Simulation summary

At the DFT-PBEsol level, strontium replacing cesium in CsOs2O6 [I41/amd] (1/4 substitution) (remark: doubtful: it includes the strain energy of another functional's geometry) shows a substitutional energy of -1.42 eV.
According to rSCAN, phosphorus replacing carbon in α-ditantalum carbide [P-3m1] (1/9 substitution) (remark: doubtful: it includes the strain energy of another functional's geometry) has a substitutional energy of 2.00 eV.
According to DFT-PBE, the (11-20) ordered Ga0.5Al0.5N surface [P3m1] (6.3 Å slab) has a valence band maximum below the vacuum level of 5.85 eV.
At the DFT (LDA) level, the (110) indium monoantimonide surface (7.0 Å slab) shows a valence band maximum below the vacuum level of 4.82 eV. As measured, the (110) surface of InSb (F-43m) has an ionisation energy of 4.77 eV (single crystal, (110) face, 300 K, p-type, 5e14 cm-3, photoelectric emission).
According to LAK, Y3Sc3FeSbP [Pm] has an average volume per atom of 23.5 Å^3/atom.
According to DFT-PBE, the (110) indium monophosphide surface (4.2 Å slab) has a surface energy per unit area of 0.47 J/m^2. In the lab, it shows a surface energy of 0.86 J/m² (single crystal, (110) face, indentation bend fracture).
According to AM05, the (001) surface of GeSi2 [C2/c] (16.2 Å film, hydrogen-capped) has a valence band maximum below the vacuum level of 4.26 eV.
At the DFT-PBEsol level, the (010) Ge2SiN4 surface [P21/m] (6.0 Å slab) shows a surface energy per unit area of 2.28 J/m^2.